Compound & Case & Theory & Remark & Surface-normal component of the infrared intensity per cell [km/mol] \\
\hline
otherwise H-covered Si(001)-2×1 & band of the antisymmetric deformation of SiH3 bonded to Ge (mixed with the antisymmetric deformation of SiH3 bonded to Si; 2 modes per cell) at the reacting site after the step Si2H6(g) → SiH3* + SiH3* (at neighbouring atoms of two dimers in one row (bare Si and bare Ge)), 2.4 nm² cell & PBEsol & not checked against measurements; the product may have lower forms & 0.3 \\